* Fe$_{3}$Ni$_{8}$S$_{12}$ [P$\bar{3}$1m]: r2SCAN meta-GGA density 5.01 g cm⁻³, energy above the lowest-energy combination of other phases 46 meV atom⁻¹, E$_{coh}$ per atom 4.23 eV per atom, N(E$_{F}$) 0.35 per eV per atom
* TlSe-type InGaSe2 [I4/mcm]: r2SCAN meta-GGA density 5.45 g cm⁻³, energy above the lowest-energy combination of other phases 100 meV atom⁻¹, E$_{coh}$ per atom 3.16 eV per atom, N(E$_{F}$) 0.02 per eV per atom
* calcite-type AlBO3 [R-3c]: r2SCAN+D4 density 3.63 g cm⁻³, energy above the lowest-energy combination of other phases -15 meV atom⁻¹
* BaLaMgRuO6 [F-43m]: r2SCAN meta-GGA density 6.57 g cm⁻³, E$_{coh}$ per atom 5.74 eV per atom
* LaNa$_{3}$I$_{6}$ [R3]: r2SCAN meta-GGA density 3.93 g cm⁻³, energy above the lowest-energy combination of other phases 22 meV atom⁻¹, E$_{coh}$ per atom 3.05 eV per atom
* HfGdN$_{2}$ [R$\bar{3}$m]: r2SCAN meta-GGA density 11.47 g cm⁻³, E$_{coh}$ per atom 6.89 eV per atom, N(E$_{F}$) 0.23 per eV per atom
* C14 Laves phase Cr$_{2}$Ti: r2SCAN meta-GGA density 6.34 g cm⁻³, energy above the lowest-energy combination of other phases 103 meV atom⁻¹, E$_{coh}$ per atom 3.78 eV per atom, N(E$_{F}$) 0.53 per eV per atom
* Bi2Ge2SbTe5 [R-3m]: r2SCAN+D4 density 7.03 g cm⁻³, energy above the lowest-energy combination of other phases 43 meV atom⁻¹, N(E$_{F}$) 0.01 per eV per atom
* PbS [P2$_{1}$/m]: GGA-PBE density 3.77 g cm⁻³, energy above the lowest-energy combination of other phases 133 meV atom⁻¹, E$_{coh}$ per atom 3.42 eV per atom [expt.: PbS (Fm-3m): cohesive energy 137 kcal/mol; PbS (phase not stated): density 7500 kg/m³, or 7.5 g/cm³ (cubic)]
* Ce2U4Co9B4 [P6/mmm]: r2SCAN meta-GGA density 12.19 g cm⁻³, energy above the lowest-energy combination of other phases 83 meV atom⁻¹, E$_{coh}$ per atom 5.33 eV per atom, N(E$_{F}$) 0.51 per eV per atom
* Pd$_{3}$S$_{4}$Cl$_{2}$ [C2/m]: rev-vdW-DF2 density 4.72 g cm⁻³, energy above the lowest-energy combination of other phases 25 meV atom⁻¹
* NaReN2 [P63/mmc]: r2SCAN meta-GGA density 9.44 g cm⁻³, E$_{coh}$ per atom 5.04 eV per atom
* hexagonal MgCsCl$_{3}$ [P6$_{3}$/mmc]: r2SCAN meta-GGA density 3.07 g cm⁻³, energy above the lowest-energy combination of other phases -33 meV atom⁻¹, E$_{coh}$ per atom 3.54 eV per atom [expt.: density 3.07 g/cm³ (hexagonal, CsNiCl3 type, single crystal, directly measured density)]
* AuCsTe [Cmcm]: GGA-PBE density 5.52 g cm⁻³, energy above the lowest-energy combination of other phases 14 meV atom⁻¹, E$_{coh}$ per atom 2.77 eV per atom
* RuCr$_{3}$Li$_{2}$O$_{8}$ [P4$_{3}$32]: r2SCAN+U density 4.61 g cm⁻³, energy above the lowest-energy combination of other phases -9 meV atom⁻¹
* Sn$_{3}$Pt$_{2}$Mn$_{3}$Li [Imm2]: r2SCAN meta-GGA density 8.57 g cm⁻³, E$_{coh}$ per atom 3.94 eV per atom, N(E$_{F}$) 0.47 per eV per atom
* AlSbO$_{4}$ [P2/c]: GGA-PBE density 5.68 g cm⁻³, energy above the lowest-energy combination of other phases 13 meV atom⁻¹, E$_{coh}$ per atom 5.12 eV per atom
* Bi$_{2}$AgO$_{2}$I$_{3}$ [I4/mmm]: r2SCAN+rVV10 density 7.62 g cm⁻³, energy above the lowest-energy combination of other phases 31 meV atom⁻¹, E$_{coh}$ per atom 3.15 eV per atom, N(E$_{F}$) 0.07 per eV per atom
* Rb3Au3PbTe [R3m]: r2SCAN+rVV10 density 7.53 g cm⁻³, energy above the lowest-energy combination of other phases 104 meV atom⁻¹, E$_{coh}$ per atom 2.92 eV per atom
* Re$_{3}$Mo$_{3}$Hf [P$\bar{6}$m2]: r2SCAN+rVV10 density 14.98 g cm⁻³, energy above the lowest-energy combination of other phases 129 meV atom⁻¹, E$_{coh}$ per atom 7.03 eV per atom, N(E$_{F}$) 0.97 per eV per atom
* PtPdLuTm [F$\bar{4}$3m]: GGA-PBE density 13.12 g cm⁻³, energy above the lowest-energy combination of other phases 19 meV atom⁻¹, N(E$_{F}$) 0.54 per eV per atom
* Ag$_{7}$O$_{11}$N [Fmm2]: r2SCAN meta-GGA density 6.50 g cm⁻³, energy above the lowest-energy combination of other phases 2 meV atom⁻¹, E$_{coh}$ per atom 3.13 eV per atom, N(E$_{F}$) 0.40 per eV per atom
* Al$_{4}$Ga$_{2}$ZnTi$_{3}$ [Cmmm]: r2SCAN meta-GGA density 4.97 g cm⁻³, energy above the lowest-energy combination of other phases 8 meV atom⁻¹, E$_{coh}$ per atom 4.01 eV per atom, N(E$_{F}$) 0.37 per eV per atom
* VMnF$_{6}$ [R$\bar{3}$]: GGA-PBE density 3.17 g cm⁻³, energy above the lowest-energy combination of other phases -19 meV atom⁻¹, E$_{coh}$ per atom 4.71 eV per atom
* Os$_{5}$WB$_{2}$ [P$\bar{6}$m2]: r2SCAN meta-GGA density 19.33 g cm⁻³, energy above the lowest-energy combination of other phases 68 meV atom⁻¹, E$_{coh}$ per atom 7.71 eV per atom, N(E$_{F}$) 0.63 per eV per atom
* Li2BaSrN2 [P-4m2]: r2SCAN meta-GGA density 3.84 g cm⁻³, energy above the lowest-energy combination of other phases 25 meV atom⁻¹, E$_{coh}$ per atom 3.31 eV per atom
* Au$_{2}$Gd [Cmcm]: r2SCAN meta-GGA density 14.02 g cm⁻³, E$_{coh}$ per atom 4.42 eV per atom, N(E$_{F}$) 0.526 per eV per atom
* Ni$_{2}$Co$_{2}$B [Ibam]: r2SCAN meta-GGA density 8.50 g cm⁻³, energy above the lowest-energy combination of other phases 140 meV atom⁻¹, E$_{coh}$ per atom 5.02 eV per atom, N(E$_{F}$) 0.64 per eV per atom
* Al$_{2}$Pd$_{3}$Sr [P6/mmm]: r2SCAN meta-GGA density 6.91 g cm⁻³, energy above the lowest-energy combination of other phases -26 meV atom⁻¹, E$_{coh}$ per atom 4.40 eV per atom, N(E$_{F}$) 0.22 per eV per atom
* Fe$_{7}$O$_{10}$ [C2/m]: r2SCAN+U density 4.85 g cm⁻³, energy above the lowest-energy combination of other phases 59 meV atom⁻¹
* half-Heusler SnCuMg: GGA-PBE density 5.63 g cm⁻³, energy above the lowest-energy combination of other phases -45 meV atom⁻¹, E$_{coh}$ per atom 2.91 eV per atom, N(E$_{F}$) 0.35 per eV per atom
* CaBF$_{4}$Br [R3m]: r2SCAN meta-GGA density 2.65 g cm⁻³